Simulation summary

crystal	symmetry	case	theory	remark	result
TiN (titanium nitride)	Fm$\bar{3}$m, cubic	under uniaxial strain perpendicular to (110), in-plane lattice parameters fixed	r²SCAN	run without spin, though a magnetic state lies lower at the highest stress	lowest phonon frequency at 6% tensile strain (small-supercell wavevectors, translational modes excluded, negative if imaginary) 2.39 THz
Ru/Co(0001) (single adatom, 1.5% biaxial tensile strain)	-	-	RPBE	the same calculation in r2SCAN+rVV10 missed its lab check on metal adatoms	E$_{ad}$, free-atom reference (negative for exothermic adsorption) -4.207 eV